When rubidium hexafluorobismuthate (P4_3, #78) is calculated with DFT (r2SCAN), the ΔE_f is -2.4 eV atom⁻¹. We ran DFT (r2SCAN) on Y2Rh3Ir2B4 (Fmmm, #69) and found that its ΔE_f is -0.8 eV atom⁻¹. When Y2HfWO8 (I-4, #82) is calculated with DFT (r2SCAN), the ΔE_f is -3.4 eV atom⁻¹. When Zn2P2Se6 (R-3) is calculated with r2SCAN+rVV10, the ΔE_f is -0.4 eV atom⁻¹. We ran DFT (r2SCAN) on platinum hydride (F-43m, #216) and found that its ΔE_f is 0.1 eV atom⁻¹. When lithium rhodate(IV) (C2/m, #12) is calculated with DFT (r2SCAN), the ΔE_f is -1.6 eV atom⁻¹. Measurements on MnSeO3 (amorphous) find a formation enthalpy of -165.9 kcal/mol (298 K, solution calorimetry). We ran r2SCAN+U on MnSeO3 (R3c) and found that its ΔE_f is -1.3 eV atom⁻¹. In experiments on AgP2 (P21/c), the formation enthalpy is -44.8 kJ/mol (298 K, relative to white phosphorus). When silver diphosphide (P2_1/c, #14) is calculated with HSEsol, the ΔE_f is -0.1 eV atom⁻¹. When half-Heusler ZrNiSi is calculated with DFT (r2SCAN), the ΔE_f is -0.9 eV atom⁻¹. We ran DFT (r2SCAN) on ScPd2Al3 (P6/mmm, #191) and found that its ΔE_f is -0.8 eV atom⁻¹. When MnNiPtCu (Pmmm, #47) is calculated with DFT (PBE), the ΔE_f is -0.2 eV atom⁻¹. We ran DFT (r2SCAN) on MnHf3N4 (Pm-3m, #221) and found that its ΔE_f is -1.6 eV atom⁻¹. When Ti5CuSn3 (P6_3/mcm, #193) is calculated with DFT (PBE), the ΔE_f is -0.4 eV atom⁻¹. When BaCo(TeO3)2 (P21) is calculated with r2SCAN+U, the ΔE_f is -1.7 eV atom⁻¹. When TlAg(NO2)2 (C2/m, #12) is calculated with DFT (r2SCAN), the ΔE_f is -0.3 eV atom⁻¹. When PbSnSe2 (Pmn2_1, #31) is calculated with r2SCAN+rVV10, the ΔE_f is -0.6 eV atom⁻¹. When BaMg2Sb2 (P-3m1) is calculated with DFT (r2SCAN), the ΔE_f is -1.0 eV atom⁻¹. When Ta2VCAs (Cmcm, #63) is calculated with DFT (PBE), the ΔE_f is -0.5 eV atom⁻¹. When Rb2TiTeS2 (C2/m) is calculated with HSEsol, the ΔE_f is -1.3 eV atom⁻¹. Measurements on SrCl2·2H2O (C2/c) find a formation enthalpy of -1438 kJ/mol for SrCl2(H2O)2 (298 K). When SrCl2·2H2O (C2/c, #15) is calculated with r2SCAN+D3, the ΔE_f is -1.7 eV atom⁻¹. We ran DFT (r2SCAN) on RaAl2O4 (I-4, #82) and found that its ΔE_f is -3.2 eV atom⁻¹. We ran r2SCAN+rVV10 on Ba2ZnBiN (P2_1/m, #11) and found that its ΔE_f is -0.7 eV atom⁻¹. When TaSbO4 (C2/c, #15) is calculated with r2SCAN+D4, the ΔE_f is -2.5 eV atom⁻¹. We ran DFT (r2SCAN) on Ti2NbRu (P4/mmm) and found that its ΔE_f is -0.4 eV atom⁻¹. Experiment gives ScH2 (Fm-3m) a formation enthalpy of -200 kJ/mol. When fluorite-type scandium dihydride is calculated with DFT (PBEsol), the ΔE_f is -0.8 eV atom⁻¹. We ran r2SCAN+D4 on tantalum ditelluride (P-3m1, #164) and found that its ΔE_f is -0.4 eV atom⁻¹. We ran DFT (r2SCAN) on Rb2KIrO6 (C2/m, #12) (treated as non-magnetic) and found that its ΔE_f is -1.1 eV atom⁻¹. When Na2LiAl3P4 (P-4m2, #115) is calculated with hybrid DFT (HSE06), the ΔE_f is -0.6 eV atom⁻¹. When half-Heusler HfPtSn is calculated with DFT (r2SCAN), the ΔE_f is -1.1 eV atom⁻¹. We ran r2SCAN+rVV10 on NaTl2LaF6 (C2/c, #15) and found that its ΔE_f is -3.1 eV atom⁻¹. When half-Heusler YNiAs is calculated with DFT (r2SCAN), the ΔE_f is -1.0 eV atom⁻¹. We ran DFT (PBE) on MnPd2N (I4/mmm, #139) and found that its ΔE_f is -0.1 eV atom⁻¹.